Compound	Symmetry	Case	Functional	Remark	Result
gas-phase oxygen atom transfer reaction IrCl3 + N2O → IrOCl3 + N2	-	-	CCSD(T)//ωB97X-D3(BJ)	the same calculation in ωB97M-V missed its lab check on activation energies; a large T1 diagnostic; strong spin-orbit coupling is left out; a far lower saddle may exist; its basis overbinds saddles with such heavy atoms, so the barrier is probably too low	H(TS) − H(separated reactants) at 298 K on the triplet (S = 1) surface 31.1 kJ mol⁻¹
NiSi	Pnma	randomly placed In atoms on Si sites, 12.0 per 100 lattice sites, or 24% of the Si sites	r2SCAN on PBEsol geometries	a cell changed shape, which a film might not allow	estimated relative weight of Ni states in the Fermi-level PDOS 79 %; estimated relative weight of Si states in the Fermi-level PDOS 13 %; estimated relative weight of In states in the Fermi-level PDOS 9 %
diamond-cubic Ge	Fd-3m	Nb on Ge's site	HSE06	a further charge may be stable; this method missed its lab check	q_max (stable charge states) 0.00 e; lowest stable charge state -1 e
clean rutile SnO2(110)	-	ordered monolayer of the alcohol C4H10O (R-OH → RO* + H*, R = butyl, H* on a surface anion), coverage 4.66 molecules nm⁻², 2 per surface cell	optB88-vdW on rev-vdW-DF2 geometries	this kind of calculation missed its lab check; sensitive to the slab's thickness; such changes were mostly too negative; protons moved, so the layer isn't quite the equation's product	vacuum level shift ΔE_vac on coating, excluding band bending -2.19 eV
H diffusion along the coincidence interface of W(001) with TiN(001)	-	8:9 coincidence cell, rotation angle 45°, TiN strained by -0.2% and -0.2%	RPBE	the same calculation in r2SCAN missed its lab check; an idealized interface	Arrhenius activation energy for diffusion along [010], including any point-defect formation term 0.50 eV; Arrhenius activation energy for diffusion along [-100], including any point-defect formation term 0.50 eV; activation energy difference relative to bulk diffusion, along the easiest direction 0.30 eV; segregation-corrected activation energy difference, Qgb + E_seg − Q_bulk (easiest direction) -0.85 eV
an O vacancy near the interface of Al2O3 on GaN(0001)	-	2.7 Å into the amorphous Al2O3 from interface 1, the Ga face, (0001), of GaN against Al2O3	TASK	one site in one model; one charge is only metastable; includes a wider rearrangement of the stack; a nearby site is lower; a lower state of another sort isn't counted; a lower structure may be missing; the same calculation in HSE06 missed its lab check	thermodynamic charge transition level ε(+2/0) referenced to the GaN valence band maximum 3.13 eV
AbA/CaC/BcB/CbC/BcB stacking of 5-layer MoS2	-	sites labeled bottom to top, uppercase for anions and lowercase for cations	rev-vdW-DF2	not checked against measurements; this method probably binds layers somewhat too strongly	areal binding energy per interlayer interface 22.71 meV/Å^2
F/Al(110) at a coverage of 6.7 atoms/nm²	-	recoil ejection of AlF from the surface, T = 0 K, supercell area 0.90 nm², one trajectory following a 8.25 eV outward normal recoil of the whole AlF species, with its Al atom 1.64 Å deeper than the topmost atom and 4 Al–F bonds to the surface	r2SCAN molecular dynamics	-	outward z-displacement of AlF at time 9.04 fs 0.52 Å; outward z-displacement of AlF at time 21.25 fs 1.07 Å; outward z-displacement of AlF at time 37.35 fs 1.53 Å; outward z-displacement of AlF at time 63.5 fs 2.02 Å; outward z-displacement of AlF at time 92.76 fs 2.53 Å